DFT results

PBE predicts that YNi2B2C (space group I4/mmm) (at 10 GPa) has a dilatation ΔV/V of -4.758 %.

r2SCAN predicts that ordered MgS0.5Te0.5 (space group P4/mmm) (external pressure of 2 GPa) has a dilatation ΔV/V of -3.013 %.

PBEsol gives YInAlN3 (space group I4mm) (external pressure of 7.5 GPa) a dilatation ΔV/V of -3.829 %.

PBEsol predicts that TiTaNbN3 (space group P3m1) (external pressure of 10 GPa) has a dilatation ΔV/V of -2.839 %.

r2SCAN predicts that TiGeSi2O8 (space group P3m1) (external pressure of 5 GPa) has a dilatation ΔV/V of -3.639 %.

PBEsol predicts that YH2F (space group P4/mmm) (at 6 GPa) has a dilatation ΔV/V of -10.52 %.

PBE predicts that Zn2SnGeO6 (space group R3) (at 12 GPa) has a dilatation ΔV/V of -6.624 %.

PBE+D3(BJ) predicts that CuO (space group P6_3/mmc) (external pressure of 4.5 GPa) has a dilatation ΔV/V of -8.454 %.

r2SCAN predicts that YAl5N6 (space group P-3m1) (external pressure of 4 GPa) has a dilatation ΔV/V of -1.563 %.

PBE predicts that Cs2AuMnCl6 (space group P-3m1) (external pressure of 4 GPa) has a dilatation ΔV/V of -16.75 %.

PBE gives ordered Hf1.5Zr1.5Al3C5 (space group P3m1) (external pressure of 2.5 GPa) a dilatation ΔV/V of -1.219 %.

PBE predicts that CdInAlO4 (space group R3m) (at 15 GPa) has a dilatation ΔV/V of -8.178 %.